{"compound": "Ag3KS2", "space_group": "P-3m1", "method": "r2SCAN+rVV10", "effective hole mass m_h* along the direction of largest mass [mₑ]": 1.01, "splitting between the top two valence bands at the VBM [eV]": 0.00, "closest approach in energy of the next band to the lowest conduction band in the vicinity of the CBM [eV]": 0.47, "minimum VB1–VB2 splitting over states near the VBM [eV]": 0.00}
{"compound": "Mn2KSbSe", "space_group": "I4mm", "method": "r2SCAN+rVV10", "effective hole mass m_h* along the direction of largest mass [mₑ]": 22.5, "splitting between the top two valence bands at the VBM [eV]": 0.83, "closest approach in energy of the next band to the lowest conduction band in the vicinity of the CBM [eV]": 0.07, "minimum VB1–VB2 splitting over states near the VBM [eV]": 0.72}
{"compound": "NbTaSe2Cl2", "space_group": "Pmn2_1", "method": "DFT-r2SCAN", "effective hole mass m_h* along the direction of largest mass [mₑ]": 2.07, "density of states effective mass of holes m_dh [mₑ]": 1.30, "splitting between the top two valence bands at the VBM [eV]": 0.70, "minimum VB1–VB2 splitting over states near the VBM [eV]": 0.23}
{"compound": "CuI", "space_group": "Cmcm", "method": "r2SCAN+rVV10", "effective hole mass m_h* along the direction of largest mass [mₑ]": 4.29, "splitting between the top two valence bands at the VBM [eV]": 0.98, "closest approach in energy of the next band to the lowest conduction band in the vicinity of the CBM [eV]": 0.34, "minimum VB1–VB2 splitting over states near the VBM [eV]": 0.70, "measured": "CuI (F-43m): hole mass = 1.4 m_e (from emission band temperature shift, exciton-electron collision emission)"}
{"compound": "RbLiCdO2", "space_group": "C2/m", "method": "DFT-r2SCAN", "effective hole mass m_h* along the direction of largest mass [mₑ]": 12.29, "splitting between the top two valence bands at the VBM [eV]": 0.15, "closest approach in energy of the next band to the lowest conduction band in the vicinity of the CBM [eV]": 1.91, "minimum VB1–VB2 splitting over states near the VBM [eV]": 0.01, "energy separation between the CBM and the opposite-spin conduction band edge [eV]": 0.00, "splitting between the spin-up and spin-down valence band maxima [eV]": 0.00}
{"compound": "Hg2GeO4", "space_group": "Fddd", "method": "DFT-r2SCAN", "effective hole mass m_h* along the direction of largest mass [mₑ]": 6.61, "splitting between the top two valence bands at the VBM [eV]": 0.31, "closest approach in energy of the next band to the lowest conduction band in the vicinity of the CBM [eV]": 2.68, "minimum VB1–VB2 splitting over states near the VBM [eV]": 0.00}
{"compound": "Mn2ThSiAs4", "space_group": "I-42m", "method": "DFT-r2SCAN", "effective hole mass m_h* along the direction of largest mass [mₑ]": 0.62, "splitting between the top two valence bands at the VBM [eV]": 0.71, "closest approach in energy of the next band to the lowest conduction band in the vicinity of the CBM [eV]": 0.41, "minimum VB1–VB2 splitting over states near the VBM [eV]": 0.14}
{"compound": "Cd2SiS4", "space_group": "I-42m", "method": "DFT-r2SCAN", "effective hole mass m_h* along the direction of largest mass [mₑ]": 1.09, "splitting between the top two valence bands at the VBM [eV]": 0.65, "minimum vertical separation between the two lowest conduction bands near the CBM [eV]": 1.56, "minimum VB1–VB2 splitting over states near the VBM [eV]": 0.48}
{"compound": "ordered Ba0.5Ca0.5O", "space_group": "R-3m", "method": "DFT-r2SCAN", "effective hole mass m_h* along the direction of largest mass [mₑ]": 2.60, "density of states effective mass of holes m_dh [mₑ]": 3.64, "splitting between the top two valence bands at the VBM [eV]": 0.10, "minimum VB1–VB2 splitting over states near the VBM [eV]": 0.05, "electron–hole mass asymmetry (larger mean mass divided by smaller)": 4.08, "average effective mass of the heavier carrier [mₑ]": 2.22}
{"compound": "CdI2-type SiS2", "space_group": "P-3m1", "method": "r2SCAN+rVV10", "effective hole mass m_h* along the direction of largest mass [mₑ]": 4.39, "splitting between the top two valence bands at the VBM [eV]": 0.22, "closest approach in energy of the next band to the lowest conduction band in the vicinity of the CBM [eV]": 3.51, "minimum VB1–VB2 splitting over states near the VBM [eV]": 0.10}
{"compound": "Sc2ZnS4 thiospinel", "method": "DFT-r2SCAN", "effective hole mass m_h* along the direction of largest mass [mₑ]": 0.79, "splitting between the top two valence bands at the VBM [eV]": 0.00, "closest approach in energy of the next band to the lowest conduction band in the vicinity of the CBM [eV]": 0.88, "minimum VB1–VB2 splitting over states near the VBM [eV]": 0.00}
{"compound": "CsGeIBr2", "space_group": "P3_1", "method": "r2SCAN+rVV10", "effective hole mass m_h* along the direction of largest mass [mₑ]": 0.19, "splitting between the top two valence bands at the VBM [eV]": 1.74, "closest approach in energy of the next band to the lowest conduction band in the vicinity of the CBM [eV]": 0.18, "minimum VB1–VB2 splitting over states near the VBM [eV]": 1.62, "energy separation between the CBM and the opposite-spin conduction band edge [eV]": 0.00, "splitting between the spin-up and spin-down valence band maxima [eV]": 0.00}
{"compound": "Zn5Se4I2", "space_group": "P-4m2", "method": "DFT-r2SCAN", "effective hole mass m_h* along the direction of largest mass [mₑ]": 7.17, "splitting between the top two valence bands at the VBM [eV]": 0.00, "closest approach in energy of the next band to the lowest conduction band in the vicinity of the CBM [eV]": 1.04, "minimum VB1–VB2 splitting over states near the VBM [eV]": 0.00, "r2SCAN mean in-plane electron effective mass m_e* [mₑ]": 0.18}
{"compound": "ZnNaAs", "space_group": "Pnma", "method": "r2SCAN+rVV10", "effective hole mass m_h* along the direction of largest mass [mₑ]": 0.91, "splitting between the top two valence bands at the VBM [eV]": 0.03, "closest approach in energy of the next band to the lowest conduction band in the vicinity of the CBM [eV]": 0.15, "minimum VB1–VB2 splitting over states near the VBM [eV]": 0.00, "average effective mass of the heavier carrier [mₑ]": 0.70}
{"compound": "β-SbBr3", "method": "r2SCAN+D3", "effective hole mass m_h* along the direction of largest mass [mₑ]": 4.267, "splitting between the top two valence bands at the VBM [eV]": 0.00, "electron–hole mass asymmetry (larger mean mass divided by smaller)": 1.77, "average effective mass of the heavier carrier [mₑ]": 1.90}
{"compound": "GeCl2", "space_group": "Pbcn", "method": "DFT-r2SCAN", "effective hole mass m_h* along the direction of largest mass [mₑ]": 1.33, "splitting between the top two valence bands at the VBM [eV]": 0.22, "closest approach in energy of the next band to the lowest conduction band in the vicinity of the CBM [eV]": 0.27, "minimum VB1–VB2 splitting over states near the VBM [eV]": 0.14, "average effective mass of the heavier carrier (r2SCAN) [mₑ]": 0.90, "max(m_e*, m_h*)/min(m_e*, m_h*) from r2SCAN mean effective masses": 1.58}
{"compound": "LuI2Br", "space_group": "C2/m", "method": "r2SCAN+rVV10", "effective hole mass m_h* along the direction of largest mass [mₑ]": 1.86, "splitting between the top two valence bands at the VBM [eV]": 0.67, "closest approach in energy of the next band to the lowest conduction band in the vicinity of the CBM [eV]": 0.04, "minimum VB1–VB2 splitting over states near the VBM [eV]": 0.38, "average effective mass of the heavier carrier [mₑ]": 1.05, "electron–hole mass asymmetry (larger mean mass divided by smaller)": 1.03}
{"compound": "Y6NiI10", "space_group": "P-1", "method": "r2SCAN+rVV10", "effective hole mass m_h* along the direction of largest mass [mₑ]": 7.65, "splitting between the top two valence bands at the VBM [eV]": 0.25, "closest approach in energy of the next band to the lowest conduction band in the vicinity of the CBM [eV]": 0.05, "minimum VB1–VB2 splitting over states near the VBM [eV]": 0.07, "energy separation between the CBM and the opposite-spin conduction band edge [eV]": 0.00, "splitting between the spin-up and spin-down valence band maxima [eV]": 0.00}
{"compound": "ordered GeAs0.75P1.25", "space_group": "Cm", "method": "DFT-r2SCAN", "effective hole mass m_h* along the direction of largest mass [mₑ]": 1.20, "density of states effective mass of holes m_dh [mₑ]": 1.41, "splitting between the top two valence bands at the VBM [eV]": 0.23, "minimum VB1–VB2 splitting over states near the VBM [eV]": 0.05, "electron DOS effective mass m*_DOS (limited) [mₑ]": 3.62}
{"compound": "CuAgI2", "space_group": "Pccm", "method": "DFT-r2SCAN", "effective hole mass m_h* along the direction of largest mass [mₑ]": 1.42, "splitting between the top two valence bands at the VBM [eV]": 0.04, "closest approach in energy of the next band to the lowest conduction band in the vicinity of the CBM [eV]": 1.21, "minimum VB1–VB2 splitting over states near the VBM [eV]": 0.00, "r2SCAN mean in-plane electron effective mass m_e* [mₑ]": 0.25}
{"compound": "Sn2Pb2S3I2", "space_group": "P-3m1", "method": "r2SCAN+rVV10", "effective hole mass m_h* along the direction of largest mass [mₑ]": 0.31, "splitting between the top two valence bands at the VBM [eV]": 0.81, "closest approach in energy of the next band to the lowest conduction band in the vicinity of the CBM [eV]": 0.78, "minimum VB1–VB2 splitting over states near the VBM [eV]": 0.59, "average in-plane hole effective mass [mₑ]": 0.16}
{"compound": "2H-PbI2", "space_group": "P-3m1", "method": "r2SCAN+rVV10", "effective hole mass m_h* along the direction of largest mass [mₑ]": 1.21, "splitting between the top two valence bands at the VBM [eV]": 0.80, "closest approach in energy of the next band to the lowest conduction band in the vicinity of the CBM [eV]": 0.80, "minimum VB1–VB2 splitting over states near the VBM [eV]": 0.68, "electron DOS effective mass m*_DOS (limited) [mₑ]": 0.45}
{"compound": "ZnLiKO2", "space_group": "P3m1", "method": "DFT-r2SCAN", "effective hole mass m_h* along the direction of largest mass [mₑ]": 11.24, "splitting between the top two valence bands at the VBM [eV]": 0.00, "closest approach in energy of the next band to the lowest conduction band in the vicinity of the CBM [eV]": 3.22, "minimum VB1–VB2 splitting over states near the VBM [eV]": 0.00, "energy separation between the CBM and the opposite-spin conduction band edge [eV]": 0.00, "splitting between the spin-up and spin-down valence band maxima [eV]": 0.00}
{"compound": "GaS", "space_group": "C2/m", "method": "r2SCAN+rVV10", "effective hole mass m_h* along the direction of largest mass [mₑ]": 4.27, "splitting between the top two valence bands at the VBM [eV]": 1.25, "closest approach in energy of the next band to the lowest conduction band in the vicinity of the CBM [eV]": 0.49, "minimum VB1–VB2 splitting over states near the VBM [eV]": 1.09, "average in-plane hole effective mass [mₑ]": 0.29}